The metal atom (of those within 4 Å) whose 1s level changes most at an O vacancy (charge +2) in InGaZnO₄ in a low-density amorphous state at 5.24 g/cm³ was studied in r2SCAN ΔSCF (remark: not checked against measurements; a learned potential made the glass; some sites include a lasting rearrangement of the glass), where its scatter (1σ) of the core-level Ga 2p binding-energy shift (over 8 sites where that is Ga) equals 0.70 eV.

A metal with a share of the trapped electrons at interstitial H (charge -1; with two electrons trapped on metals) in amorphous ternary oxide containing indium and gallium in a mole ratio of 1 to 2 was studied in r2SCAN ΔSCF (remark: not checked against measurements; a learned potential made the glass; some sites aren't minima in HSE06; most sites include a lasting rearrangement of the glass; most sites are probably less stable than at charge +1), where its scatter (1σ) of the core-level Ga 2p binding-energy shift (over 19 sites where that is Ga) equals 0.23 eV.

Within r2SCAN ΔSCF, the nearest metal to an H on metal at interstitial H (charge -1) in amorphous Ga-Zn oxide (Ga:Zn = 2:1) (remark: not checked against measurements; a learned potential made the glass; some sites include a lasting rearrangement of the glass; most sites probably have a lower form) is found to have a scatter (1σ) of the core-level Ga 2p binding-energy shift (over 24 sites where that is Ga) of 0.35 eV and a scatter (1σ) of the core-level Zn 2p binding-energy shift (over 8 sites where that is Zn) of 0.37 eV.

The nearest metal to an H on metal at an O vacancy holding one H (charge -1; with two electrons trapped on metals) in amorphous 2:1:3 indium-gallium-zinc oxide was studied in LAK ΔSCF on r2SCAN geometries (remark: not checked against measurements; a learned potential made the glass; most sites may ionize in a larger cell; some sites aren't minima in HSE06; some sites include a lasting rearrangement of the glass; most sites are probably less stable than at charge +1), where its scatter (1σ) of the core-level Ga 2p binding-energy shift (over 4 sites where that is Ga) equals 0.20 eV, its scatter (1σ) of the core-level In 3d binding-energy shift (over 8 sites where that is In) equals 0.40 eV and its scatter (1σ) of the core-level Zn 2p binding-energy shift (over 11 sites where that is Zn) equals 0.27 eV.